Simulation summary

r2SCAN+rVV10 gives LaY3Te4 (No. 65) a (ρλ)_max (worst transport axis) of 14.0 ×10⁻¹⁶ Ω m².
r2SCAN predicts that Ca2Cu4ZnGe3 (No. 115) has a (ρλ)_max (worst transport axis) of 17.3 ×10⁻¹⁶ Ω m².
r2SCAN gives Nb5SnGe2 (I4/mcm) a (ρλ)_max (worst transport axis) of 19.3 ×10⁻¹⁶ Ω m².
r2SCAN predicts that YNiRh2B (No. 123) has a (ρλ)_max (worst transport axis) of 135 ×10⁻¹⁶ Ω m².
r2SCAN+rVV10 predicts that MgBi2 (No. 12) has a (ρλ)_max (worst transport axis) of 22.2 ×10⁻¹⁶ Ω m².
r2SCAN gives YOsB4 (No. 55) a (ρλ)_max (worst transport axis) of 35.8 ×10⁻¹⁶ Ω m².
r2SCAN gives SrRhPtSi2 (No. 119) a (ρλ)_max (worst transport axis) of 16.5 ×10⁻¹⁶ Ω m².
r2SCAN+rVV10 gives CaSnSb (No. 129) a (ρλ)_max (worst transport axis) of 58.9 ×10⁻¹⁶ Ω m².